At the r2SCAN meta-GGA level, Sr(NH2)2 in I41/amd shows an absolute value of the nuclear quadrupole coupling constant of nitrogen of 3.83 MHz, a highest pure quadrupole resonance frequency of nitrogen of 3.63 MHz, an electric field gradient V$_{zz}$ at H of 3.80 ×10²¹ V/m², a H-site field-gradient asymmetry parameter of 0.09, an absolute value of the nuclear quadrupole coupling constant of hydrogen of 0.262 MHz and a highest pure quadrupole resonance frequency of hydrogen of 0.203 MHz.